{"compound": "bare Cu(111) surface", "system": "surface Cu atom (bonded to 9 Cu, and to Ge of the adsorbate; level with the adsorbate-free surface's top heavy atom) beside intact adsorbed GeCl2, adsorbate coverage of 1.14 per nm²", "method": "r2SCAN on r2SCAN+rVV10 geometries", "remark": "at best metastable, as a reacted form is lower", "Bader charge on Cu in the ground state [e]": -0.12, "Bader charge on core-ionised Cu, counting the hole's positive charge [e]": 0.38}